Computed values

[HSE06] LiNa3Se4 in No. 38: heat of formation = -0.9 eV per atom
[r²SCAN+rVV10] Ni2PtCoSi4 in No. 6 (remark: doubtful: it includes the strain energy of another functional's geometry): heat of formation = -0.5 eV per atom
[SCAN] SrGeF6 in Fm-3m: heat of formation = -3.3 eV per atom
[PBEsol] MnRuLaSi2 in No. 119: heat of formation = -0.7 eV per atom
[r²SCAN] CuAg4Cl5 in No. 160 (remark: doubtful: it relaxed to a cell whose proportions differ from the given one's by over 8%): heat of formation = -0.6 eV per atom
[HSE06] GaSr3 in No. 123: heat of formation = -0.2 eV per atom
[PET-OMat-S (machine-learned potential)] UNiSb2 in P4/nmm (remark: not the ground state): heat of formation = -0.3 eV per atom
[MS-B86bl] Y3ZrRh4 in P4/mmm (remark: doubtful: it includes the strain energy of another functional's geometry): heat of formation = -0.8 eV per atom
[PBEsol] SnSr2P2 in No. 71: heat of formation = -0.8 eV per atom
[MACE-MPA-0 (machine-learned potential)] Cu4P2BrCl in No. 82: heat of formation = -0.1 eV per atom
[mBEEF] NpSb in No. 123: heat of formation = -0.1 eV per atom
[MACE-MPA-0 (machine-learned potential)] NiIr3Si2 in No. 122: heat of formation = -0.5 eV per atom
[LDA] C4H24Cl2N8NiO8S4 in P-1 (remark: doubtful: it includes the strain energy of another functional's geometry): heat of formation = -0.6 eV per atom
[MACE-MPA-0 (machine-learned potential)] MoVN2 in No. 51: heat of formation = -0.6 eV per atom
[PBEsol] AlPd5 in No. 65: heat of formation = -0.5 eV per atom
[AM05] Ag2InSb in No. 123 (remark: doubtful: it includes the strain energy of another functional's geometry): heat of formation = 0.2 eV per atom
[HSE06] Ga2HgO2Se2 in No. 1 (remark: doubtful: it includes the strain energy of another functional's geometry): heat of formation = -1.0 eV per atom
[HSE06+D3(BJ)] Zr3NbSe8 in P-6m2 (remark: doubtful: it includes the strain energy of another functional's geometry): heat of formation = -1.2 eV per atom
[MACE-MPA-0 (machine-learned potential)] Ag3ScAs2O8 in No. 12: heat of formation = -1.4 eV per atom
[PBEsol] PtVTi2 in No. 40: heat of formation = -0.6 eV per atom
[r²SCAN] MgCaAsO4F in No. 15: heat of formation = -2.8 eV per atom
[PET-MAD-S 1.6 (machine-learned potential)] Ta4Se3S5 in No. 8, Cm configuration, 50% heteroatomic pairs (remark: doubtful: it includes the strain energy of another functional's geometry): heat of formation = -1.1 eV per atom
[MS-B86bl] AlGa3Hf4 in No. 25: heat of formation = -0.5 eV per atom
[r²SCAN] Cr6ZrGe6 in No. 191: heat of formation = -0.1 eV per atom
[PBEsol] InAu3Ag in No. 15: heat of formation = -0.1 eV per atom
[r²SCAN] NiAl2Cu3 in Pmmm: heat of formation = -0.3 eV per atom
[PET-OMat-S (machine-learned potential)] Hf2GeSi2 in No. 127: heat of formation = -0.4 eV per atom
[GAM] SnCdAs2 in No. 40: heat of formation = 0.0 eV per atom; vs experimental value: SnCdAs2 (I-42d): formation enthalpy = -60.7 kJ/mol, or -0.157 eV/atom
[r²SCAN] CoCu2O3 in No. 59 (remark: doubtful: two programs disagree under PBEsol): heat of formation = -0.8 eV per atom
[MACE-MPA-0 (machine-learned potential)] Ba2SnZr3O9 in P4/mmm: heat of formation = -3.1 eV per atom
[PBEsol] Ni3CoGeSi3 in No. 6: heat of formation = -0.5 eV per atom
[r²SCAN+D3(BJ)-ATM] C18H10O4 in P-1: heat of formation = -0.2 eV per atom